Computed values

At the DFT (PBEsol) level, hexagonal YNi<sub>2</sub>Al<sub>3</sub> (No. 191) (remark: doubtful: the average over energy may be far from the value at the Fermi level itself, and can even change the other way) shows an electronic density of states near the Fermi level (within about 0.4 eV) of 0.479 states/eV per atom.
According to PET-OMat-S (machine-learned potential), La6AlPb (P4/mmm) has a formation energy per atom of -0.28 eV/atom.
At the DFT (PBE) level, monoclinic NaAg<sub>4</sub>Br<sub>5</sub> (No. 12) (+1.6% biaxial strain parallel to (001)) shows a ΔE vs. the undeformed cell of 1.460 meV atom⁻¹ and an average in-plane stress (σ<sub>xx</sub> + σ<sub>yy</sub>)/2 (tensile > 0) of 0.593 GPa.
According to DFT-LDA, tetragonal RbLiMgF<sub>4</sub> (No. 123) (at 8 GPa) has a volume per atom of 12.3 Å³ per atom.
At the r2SCAN+rVV10 level, a 2D sheet of WVTe<sub>4</sub> (using the WMoTe<sub>4</sub> cell parameters) (remark: doubtful) shows a work function Φ of 5.01 eV.
At the DFT (PBEsol) level, monoclinic ordered YTa<sub>0.5</sub>Nb<sub>0.5</sub>O<sub>4</sub> (No. 5) (remark: doubtful) shows a m<sub>e</sub>* of 3.23 m0.
At the PET-OMat-S (machine-learned potential) level, trigonal Co<sub>3</sub>Al (No. 164) (remark: not the ground state) shows a volume per atom of 11.6 Å³ per atom.
According to DFT (PBEsol), MgZrBi2 (R-3m) (+0.5% uniaxial strain along [0001]) has an a-axis lattice constant of 4.124 Å, a unit-cell parameter c of 21.88 Å, a crystallographic density D<sub>x</sub> of 8.249 g cm⁻³, an avg. NN distance r<sub>NN</sub> of 2.994 Å, a minimum distance from Mg to its nearest neighbors of 3.007 Å and a longest Mg bond length in the first coordination shell of 3.007 Å.